r2SCAN molecular dynamics run on dimerized Ge(100) (2×1) with a single Cl chemisorbed on every dimer atom, recoil ejection of GeCl from the surface, kick 50° from the outward normal at a random open azimuth to the group GeCl as a whole, which has 3 Ge-Ge bonds to the surface and whose Ge lies 2.03 Å below the highest atom, 1.28 nm² cell at 0 K, one trajectory after a recoil of 10.4 eV finished: GeCl kinetic energy perpendicular to the surface at 148.96 fs = 2.52 eV, GeCl kinetic energy perpendicular to the surface at 174.03 fs = 1.95 eV, GeCl kinetic energy perpendicular to the surface at 203.47 fs = 1.27 eV, GeCl kinetic energy perpendicular to the surface at 243.37 fs = 0.75 eV, GeCl kinetic energy perpendicular to the surface at 288.73 fs = 0.62 eV